Calculated properties

Calculations on WNiAl3 (I4mm, #107) with PW91 yield a density of states within about 0.2 eV of the Fermi level of 0.643 states/eV per atom.